DFT results

bare Ru(0001), ordered monolayer of the carboxylic acid C13H26O2 (R-COOH → RCOO* + ½ H2, R = dodecyl) by r2SCAN+rVV10 on rev-vdW-DF2 geometries (remark: not checked against measurements; a small difference, which magnifies errors) => incremental reaction energy per added molecule (3.97 → 4.54 nm⁻², negative if exothermic) -3.5 eV, incremental reaction energy per added molecule (4.54 → 5.29 nm⁻², negative if exothermic) -1.3 eV
clean (111) facet of Cu₂O, ordered monolayer of the thiol C12H26S (R-SH → RS* + H*, R = dodecyl, H* on a surface anion) by rev-vdW-DF2 (remark: not checked against measurements; a non-stoichiometric surface may be more stable; a small difference, which magnifies errors; at one density or more, the molecules pull a cation off the surface, and may etch it; at one density or more, includes a rearrangement of the surface) => incremental reaction energy per added molecule (3.23 → 4.84 nm⁻², negative if exothermic) -2.5 eV
methylated amorphous SiO₂ as a model for SiOCH, with 2.8 Si–CH₃ nm⁻² and 1.4 OH nm⁻², inhibitor layer of acetic acid (bound by AcOH + OH* → C2H3O2* + H2O), slab cell with a surface area of 1.45 nm² by optB88-vdW//r2SCAN+rVV10 (remark: r2SCAN+rVV10 missed its lab check on layers' densities and losses; another form might fill its gaps; one patch of a glass that a learned potential made; the slab may have a lower form) => reaction energy per newly adsorbed molecule as the surface density rises from 0 to 0.7 molecules/nm² -0.03 eV, reaction energy per newly adsorbed molecule as the surface density rises from 0.7 to 1.4 molecules/nm² 0.71 eV
clean monoclinic HfO₂(1̄11), ordered monolayer of the carboxylic acid C9H18O2 (R-COOH → RCOO* + H*, R = octyl, H* on a surface anion) by BEEF-vdW on rev-vdW-DF2 geometries (remark: not checked against measurements; a small difference, which magnifies errors) => incremental reaction energy per added molecule (2.29 → 4.58 nm⁻², negative if exothermic) -1.6 eV
clean copper (111) surface, inhibitor layer of p-toluidine (bound by toluidine → C7H8N* + ½ H2), slab cell with a surface area of 1.48 nm² by RPBE//r2SCAN+rVV10 (remark: r2SCAN+rVV10 missed its lab check on layers' densities and losses) => reaction energy per newly adsorbed molecule as the surface density rises from 4 to 4.7 molecules/nm² 1.29 eV
bare W(110), inhibitor layer of (dimethylamino)dimethyl(octyl)silane (bound by SiMe2(nOct)(NMe2) → SiC11H26N* + CH3*), 1.48 nm² cell by r2SCAN+rVV10 (remark: this method missed its lab check on layers' densities and losses; this form may be reached only by further steps) => reaction energy per newly adsorbed molecule as the surface density rises from 0 to 0.7 molecules/nm² -3.66 eV, reaction energy per newly adsorbed molecule as the surface density rises from 0.7 to 1.3 molecules/nm² -2.85 eV, reaction energy per newly adsorbed molecule as the surface density rises from 1.3 to 2 molecules/nm² -1.23 eV
adsorbate-free α-Al₂O₃(0001), ordered monolayer of the carboxylic acid C12H24O3 (R-COOH → RCOO* + H*, R = 11-hydroxyundecyl, H* on a surface anion) by optB88-vdW on rev-vdW-DF2 geometries (remark: not checked against measurements; a small difference, which magnifies errors) => incremental reaction energy per added molecule (2.56 → 3.41 nm⁻², negative if exothermic) -4.2 eV, incremental reaction energy per added molecule (3.41 → 5.11 nm⁻², negative if exothermic) -3.2 eV
clean molybdenum (110) surface, inhibitor layer of HCOOH (bound by HCOOH → CHO2* + ½ H2), slab cell with a surface area of 1.54 nm² by rev-vdW-DF2//r2SCAN+rVV10 (remark: r2SCAN+rVV10 missed its lab check on layers' densities and losses; its electronic state is in doubt; the full layer is bonded otherwise than a lone molecule) => reaction energy per newly adsorbed molecule as the surface density rises from 7.2 to 7.8 molecules/nm² 0.35 eV
bare TiN(100), inhibitor layer of hexafluoroacetylacetone (enol) (bound by Hhfac → C5HO2F6* + ½ H2), 1.78 nm² cell by RPBE//r2SCAN+rVV10 (remark: r2SCAN+rVV10 missed its lab check on layers' densities and losses; its electronic state is in doubt) => reaction energy per newly adsorbed molecule as the surface density rises from 0 to 0.6 molecules/nm² -0.59 eV, reaction energy per newly adsorbed molecule as the surface density rises from 0.6 to 1.1 molecules/nm² -0.33 eV, reaction energy per newly adsorbed molecule as the surface density rises from 1.1 to 1.7 molecules/nm² -0.96 eV, reaction energy per newly adsorbed molecule as the surface density rises from 1.7 to 2.2 molecules/nm² -0.69 eV
amorphous MoO₃ slab with a surface OH density of 4.1 per nm², modeling the native oxide on molybdenum, inhibitor layer of butanal (bound by butanal → C4H8O*), slab cell with a surface area of 1.46 nm² by rev-vdW-DF2//r2SCAN+rVV10 (remark: r2SCAN+rVV10 missed its lab check on layers' densities and losses; one patch of a glass that a learned potential made; some protons have moved; this layer may not form) => reaction energy per newly adsorbed molecule as the surface density rises from 4.1 to 4.8 molecules/nm² -0.46 eV, reaction energy per newly adsorbed molecule as the surface density rises from 4.8 to 5.5 molecules/nm² 0.32 eV
clean monoclinic WO₃(001), ordered monolayer of the thiol C10H5F17S (R-SH → RS* + H*, R = 1H,1H,2H,2H-perfluorodecyl, H* on a surface anion) by BEEF-vdW on rev-vdW-DF2 geometries (remark: not checked against measurements; a small difference, which magnifies errors; at one density or more, protons moved, so the layer isn't quite the equation's product) => incremental reaction energy per added molecule (1.84 → 3.69 nm⁻², negative if exothermic) -1.5 eV
a-Si₃N₄ with 4.3 NH₂/nm² and 4.3 NH/nm², inhibitor layer of benzotriazole (bound by benzotriazole + NH2* → C6H4N3* + NH3), slab cell with a surface area of 1.16 nm² by r2SCAN+rVV10 (remark: this method missed its lab check on layers' densities and losses; one patch of a glass that a learned potential made; the slab has a lower form) => reaction energy per newly adsorbed molecule as the surface density rises from 0 to 0.9 molecules/nm² -0.50 eV, reaction energy per newly adsorbed molecule as the surface density rises from 0.9 to 1.7 molecules/nm² -0.43 eV, reaction energy per newly adsorbed molecule as the surface density rises from 1.7 to 2.6 molecules/nm² -0.21 eV, reaction energy per newly adsorbed molecule as the surface density rises from 2.6 to 3.4 molecules/nm² -0.02 eV, reaction energy per newly adsorbed molecule as the surface density rises from 3.4 to 4.3 molecules/nm² 0.42 eV